Q: What does r2SCAN give for Ag₁₄AlSn (space group Amm2)?
A: The states at the Fermi level is 0.25 per eV per atom.

Task: estimate the r²SCAN+rVV10 result for PbCdIn₂Br₆ (space group P4mm).
Answer: electron density of states mass 1.0 m_e, effective density of conduction states at 300 K 2.6e+19 per cm³, distance to the next conduction band 1.00 eV, hole mass 0.95 m_e, hole density of states mass 1.0 m_e and effective density of valence states at 300 K 2.7e+19 per cm³

Task: estimate the r2SCAN result for CaRuO₄ (space group P1̄).
Answer: elastic constant (C24) -12.9 GPa, elastic constant (C25) -6.7 GPa, elastic constant (C26) 12.7 GPa, elastic constant (C34) -6.6 GPa, elastic constant (C35) -17.1 GPa and elastic constant (C36) -6.2 GPa

Task: estimate the r2SCAN result for Ni₅Cu₂Zn₂ (space group P1̄).
Answer: plasma frequency 4.75 eV, rms Fermi velocity 3.23 ×10⁵ m/s, resistivity times mean free path 9.25 ×10⁻¹⁶ Ω m², lowest plasma frequency 3.83 eV, highest plasma frequency 5.31 eV and resistivity times mean free path along best axis 7.46 ×10⁻¹⁶ Ω m²

Q: What does r2SCAN give for Ca₂YSn₉ (space group P4/mmm)?
A: The interband ε2 (3 eV) is 9.2 and the interband ε2 (5 eV) is 5.5.

Task: estimate the r²SCAN+rVV10 result for BiSe2 (space group C2/m).
Answer: shear modulus 16.8 GPa, Young's modulus 42.8 GPa, Poisson ratio 0.28, density 7.27 g/cm³, hydrostatic bulk modulus 30.6 GPa and universal anisotropy index 3.3

Q: What does r2SCAN give for K3AgF4 (space group I4/mmm)?
A: The energy of formation is -2.47 eV/atom.

Q: What does r²SCAN+rVV10 give for HfNI (space group Pmmn)?
A: The hole mass (along a) is 0.17 m_e, the hole mass (along c) is 1.3 m_e and the hole mass (along b) is 1.7 m_e.

Task: estimate the r2SCAN result for Cu3Ag (space group C2/m).
Answer: resistivity times mean free path along worst axis 9.73 ×10⁻¹⁶ Ω m²

Task: estimate the r2SCAN result for La₅Cu₄Zn (space group P4/mmm).
Answer: volume 24.7 Å³/atom

Task: estimate the r²SCAN+U result for Cs₂AgFe₃F₁₂ (space group P1̄).
Answer: energy above hull 0.0 meV/atom and density 4.30 g/cm³

Q: What does r2SCAN give for Sc₆Zn₂CO (space group Fm3̄m)?
A: The interband ε2 (3 eV) is 9.4 and the interband ε2 (5 eV) is 7.4.

Task: estimate the r²SCAN+U result for Li₂UPuBr₈ (space group P2/m).
Answer: magnetisation 0.24 T

Q: What does r²SCAN+rVV10 shifted to the HSE06 gap give for Mg₅MnSb₄ (space group P3m1)?
A: The refractive index at long wavelengths is 3.54, the electronic permittivity is 12.6, the refractive index at 589 nm is 4.57, the birefringence at long wavelengths is 0.197, the birefringence at 589 nm is 0.836 and the onset of direct absorption at 1 per μm is 1.29 eV.

Q: What does r2SCAN give for Mg₂Au₄AlSn (space group R3̄m)?
A: The energy of formation is -0.39 eV/atom.

Q: What does r2SCAN give for TbNiGa4 (space group Cmcm)?
A: The states at the Fermi level is 0.30 per eV per atom.